Calculated properties

| Compound | System | Functional | Normal kinetic energy of TiO at 110.12 fs [eV] | Normal kinetic energy of TiO at 149.42 fs [eV] | Normal kinetic energy of TiO at 197.08 fs [eV] |
|---|---|---|---|---|---|
| TiN(100) partially O-substituted on the N sublattice at 8.4 per nm², initially bare | recoil ejection of TiO from the surface, kick along the outward normal to the group TiO as a whole with ligands that it shared with its neighbours, which has 2 Ti-N, 2 Ti-O and 4 O-Ti bonds to the surface and whose Ti lies 0.36 Å below the highest atom, 0.71 nm² cell at 0 K, one trajectory after a recoil of 10.32 eV | r²SCAN molecular dynamics | 0.76 | 0.43 | 0.31 |